Computed values

Calculations on tetragonal FeMnSr2O6 (space group P4/mmm, tetragonal) with r2SCAN+rVV10 yield a magnetic moment per atom of 0.70 Bohr magnetons per atom.
Calculations on trigonal TaSiC2 (space group P3m1, trigonal) with PBE yield a cell volume per atom of 12.4 Å^3/atom.
Calculations on CaF2-type NiSi2 with PBEsol yield a ρ of 4.870 g/cm3, a nearest-neighbor distance averaged over all atoms of 2.334 angstrom, a cell parameter a of 5.391 angstrom and an average distance from the Ni site to its 8 nearest neighbors of 2.334 angstrom. In the lab, NiSi2 (Fm-3m) shows a density of 4.93 g/cm³ and a = 5.395 Å (fluorite).
With PBEsol, we obtain for trigonal Sr2BaS3 (space group P-3m1, trigonal) a cell volume per atom of 28.3 Å^3/atom.